Within TASK, interstitial H near the SiO2/4H-SiC interfaces on both polar faces (1.0 Å into the 4H-SiC from interface 1, the Si face, (0001), of 4H-SiC against SiO2, bonded to 1 C + 1 Si at charge +1, bonded to 3 Si at charge -1) (remark: one site in one model; a metastable level in HSE06; its depth differs with its charge; the same calculation in HSE06 missed its lab check) is found to have an ε(0/-1) − E_VBM, 4H-SiC of 0.90 eV.